Simulation summary

cubic PtAg$_3$ in Pm$\bar{3}$m; HISS; volume: 17 Å³ per atom
Mg2PbS3 in P-3m1; M05; calculated smallest direct gap: 3.384 eV
rutile-type iridium oxide, uniaxial strain ∥ [110]: +1%; r²SCAN; resistivity at 300 K: 9 μΩ cm [measured: unstrained IrO2 (P42/mnm): resistivity = 50 μΩ cm (300 K)]
rhombohedral CaAu$_2$Al in R$\bar{3}$m; GGA-PBEsol; lowest optical phonon at the zone centre (negative if imaginary): 83.29 cm⁻¹; resistivity from phonons at 300 K (in the basal plane): 8.817 μΩ cm; resistivity from phonons at 300 K (along c): 25.98 μΩ cm; electron-phonon coupling constant λ: 0.471; electrons' mean free path at 300 K: 9.286 nm
tetragonal VCo$_3$Al$_2$ in P4/mmm; GGA-PBEsol; volume: 11 Å³ per atom
orthorhombic SrMg$_2$Ti$_2$O$_7$ in Imm2, uniaxial strain ∥ [100]: -2%; r²SCAN (remark: without LO-TO splitting); highest zone-center phonon frequency: 775 cm⁻¹
monoclinic WAs$_2$ (tungsten diarsenide) in C2/m, (010) plane strained biaxially by +2.4%; WC; density of states within about 0.2 eV of the Fermi level: 0.436 states/eV per atom
orthorhombic Rb$_3$InI$_4$ in Cmmm; GGA-PBEsol; lowest optical phonon at the zone centre (negative if imaginary): 20.38 cm⁻¹; mean electronic relative permittivity: 3.550; long-wavelength refractive index (mean over directions): 1.884